Pd4Ag3Zn (I4/mmm) | r2SCAN meta-GGA | volume: 15.6 Å³ per atom
FePd13 (C2/m) | r2SCAN meta-GGA | volume: 15.2 Å³ per atom
LiRaPo2 (P4/nmm) | r2SCAN+rVV10 | volume: 35.5 Å³ per atom
Cr2V4S9 (C2/c) | r2SCAN meta-GGA | volume: 17.2 Å³ per atom
FrLiLa2O4 (Cmcm) | r2SCAN meta-GGA | volume: 18.1 Å³ per atom
Y3AgZn (Cmcm) | r2SCAN meta-GGA | volume: 25.4 Å³ per atom
Sr3Si5 (Fdd2) | r2SCAN meta-GGA | volume: 25.6 Å³ per atom
Na2Rh2NpS6 (C2/m) | r2SCAN meta-GGA | volume: 20.6 Å³ per atom
Ag3RuO3F3 (R3) | r2SCAN meta-GGA | volume: 13.3 Å³ per atom
YGaIrO6 (P-31c) | r2SCAN meta-GGA | volume: 12.1 Å³ per atom
NbCo2Ni (R-3m) | r2SCAN meta-GGA | volume: 11.9 Å³ per atom
Ti4PTe5 (C2/m) | r2SCAN meta-GGA | volume: 23.7 Å³ per atom